Calculations on calcium replacing aluminum (Ca_Al) in wurtzite AlN in P6₃mc, hexagonal (charge 0, spin 1/2, about Cs symmetry, nucleus: Al with 4 N at 1.88 to 1.90 Å, 3.27 Å from the atom with the most spin) with r²SCAN on HSE06 geometries (remark: the isotropic part lacks core polarization) yield an isotropic ²⁷Al hyperfine coupling a of -0.09 MHz and an axial ²⁷Al hyperfine coupling b (A∥ = a + 2b) of 0.66 MHz.
With PBEsol on HSE06 geometries, we obtain for an yttrium–lanthanum defect pair (Y_Al–La_Al) in alpha-Al₂O₃ in R3̄c, rhombohedral (charge -1, spin 1/2, about C1 symmetry, nucleus: Al with 6 O at 1.80 to 1.99 Å, 4.72 Å from the atom with the most spin) (remark: the isotropic part lacks core polarization) an isotropic ²⁷Al hyperfine coupling a of 67.0 MHz and an axial ²⁷Al hyperfine coupling b (A∥ = a + 2b) of 1.20 MHz.